Simulation summary

orthorhombic BiGaO3 (space group #26) was studied in HSE, where its mean atomic volume equals 12.9 A^3/atom.
A (110) surface slab of Pb3SnSe4 (parent-cubic {100} orientation, with a thickness of about 12 Å) was studied in HISS, where its calculated Eg^dir equals 1.290 eV.
A neutral vacant Te site (site 1 of 4) in triclinic Pb7Se3Te4 (space group #1) (42-atom supercell, elemental reference states) was studied in vdW-DF3-opt1 (remark: doubtful: it includes the strain energy of another functional's geometry), where its E_form equals 2.22 eV.
A neutral vacant Sb site in tetragonal USbTe (space group #129) (24-atom supercell) was studied in r²SCAN, where its N(E) within ~0.4 eV of EF equals 0.877 states/eV per atom, its electron spin polarization in an energy window around EF equals 82.48 % and its largest atomic spin magnetic moment equals 2.624 μ_B.
A neutral vacant Hf site (14-fold site) in tetragonal Hf5Fe2Au (space group #140) (32-atom supercell, elemental reference states) was studied in GGA-PBEsol, where its E_form equals 2.32 eV.
In substituting for Nb (3-fold site) in Ba5Nb4O15 (space group P-3m1) (1 in 4) was studied in AM05 (remark: doubtful: it includes the strain energy of another functional's geometry), where its substitution energy E_sub equals 8.81 eV.
Within DFT-LDA, a nanosheet of trigonal ZnIn2Se4 (space group #156) (1L) (remark: doubtful: it includes the strain energy of another functional's geometry) is found to have an E_form of -0.44 eV per atom.
Within r²SCAN, a neutral vacant Si site in hexagonal La2Cu3Si (space group #194) (36-atom supercell) is found to have an average outward displacement of the defect's nearest neighbors of 0.018 Å and a maximum change in position of a host atom of 0.094 Å.